crystal, symmetry, case, theory, remark, result
FrCrSe2, "R3m, No. 160", "substitutional P impurity at the Se site (site 1 of 2), 1 of 14 replaced", mBJ, -, net spin moment of the cell 20 μB; largest spin moment on one atom 2.901 μB
WMo4S4Se6, -, "substitutional Sb impurity at the Se site (site 1 of 6) in a sheet, 1 of 12 replaced", r²SCAN, doubtful, net spin moment of the cell 1 μB
copper(I) tetracyanoborate, "P-43m, No. 215", "substitutional Mo impurity at the Cu site, 1 of 4 replaced", HSE12s, -, net spin moment of the cell 1 μB; largest spin moment on one atom 0.347 μB
wolframite-type scandium niobate, "P2/c, No. 13", "substitutional Mn impurity at the Sc site, 1 of 4 replaced", LMBJ, -, net spin moment of the cell 4 μB; largest spin moment on one atom 3.588 μB
benitoite-type BaSi4O9, -, "substitutional Bi impurity at the Si site (6-fold site), 1 of 8 replaced", LDA, -, net spin moment of the cell 1 μB; largest spin moment on one atom 0.223 μB
CaC2N2S2, C2/c, "Y substituting for Ca, 12.5% Y", LDA, doubtful, net spin moment of the cell 0.250 μB; largest spin moment on one atom 0.112 μB
CaY2Se4, "P2/m, No. 10", "substitutional P impurity at the Se site (5-fold site), 1 of 16 replaced", PBEsol, doubtful, net spin moment of the cell 0.167 μB; largest spin moment on one atom 0.068 μB
1T-vanadium diselenide, -, "substitutional Ta impurity at the vanadium site, 1 of 9 replaced", sX-LDA, -, net spin moment of the cell 11.9 μB; largest spin moment on one atom 2.120 μB
IrNi7, "Fm-3m, No. 225", "substitutional Ru impurity at the Ir site, 1 of 4 replaced", PBEsol, doubtful, net spin moment of the cell 17.74 μB
monoclinic magnesium tungstate, -, "substitutional Au impurity at the Mg site, 1 of 4 replaced", vdW-DF2, "doubtful: the moment doesn't fit the electron count, so bands are partly filled on this k-mesh", net spin moment of the cell 0.736 μB; largest spin moment on one atom 0.375 μB
FeCo2InN, "P2/m, No. 10", "substitutional Al impurity at the Co site, 1 of 12 replaced", HSE06, "doubtful: the cells may be in different spin or electronic states, so their differences needn't come from the stated change", net spin moment of the cell 26.91 μB; largest spin moment on one atom 2.508 μB
SrLa2S2F4, "I4/mmm, No. 139", "substitutional Bi impurity at the S site, 1 of 8 replaced", PBEsol, -, net spin moment of the cell 1 μB; largest spin moment on one atom 0.365 μB
Cs2LiPO4, Cmc21, "neutral Li vacancy, 32-atom cell", r²SCAN, -, net spin moment of the cell 1 μB; largest spin moment on one atom 0.176 μB
K2PdF3Cl, "Amm2, No. 38", "substitutional Ag impurity at the Pd site, 1 of 4 replaced", WC, -, net spin moment of the cell 1 μB; largest spin moment on one atom 0.441 μB
NbSe2I2, -, "neutral Nb vacancy defect in a sheet, 30 atoms per supercell", SCAN+rVV10, doubtful, net spin moment of the cell 0.000 μB; largest spin moment on one atom 0.000 μB
delafossite copper aluminum oxide, "R-3m, No. 166", "substitutional Pd impurity at the Cu site, 1 of 16 replaced", r²SCAN, -, net spin moment of the cell 1 μB; largest spin moment on one atom 0.328 μB